Calculated properties

| Formula | Case | Method | Remark | log10 of the net rate per site in s⁻¹ at 150 °C, ignoring competing reactions | log10 of the net rate per site in s⁻¹ at 250 °C, ignoring competing reactions | log10 of the net rate per site in s⁻¹ at 350 °C, ignoring competing reactions | log10 of the net rate per site in s⁻¹ at 450 °C, ignoring competing reactions |
|---|---|---|---|---|---|---|---|
| methylated amorphous SiO2 with 2.8 Si-CH3/nm² and 1.4 OH/nm² (model of SiOCH) | reaction OH* + Hthd → thd* + H2O (Hthd = 2,2,6,6-tetramethyl-3,5-heptanedione (enol)), in-plane cell area 1.45 nm², pressure of the gas 10 Pa | transition-state theory on r2SCAN+rVV10 | this method missed its lab check on sticking probabilities; a higher saddle may lie on the way; one patch of a glass that a learned potential made; the slab may have a lower form | -13.7 | -11.6 | -10.3 | -9.2 |